Computed values

RuPtRhAl in #216 (on the lattice of RuPtNiAl) was studied in PBEsol, where its average vF equals 2.265 10⁵ m/s.

chromium(II) sulfide in #194 was studied in PBEsol (remark: not the ground state; doubtful), where its average vF equals 3.139 10⁵ m/s.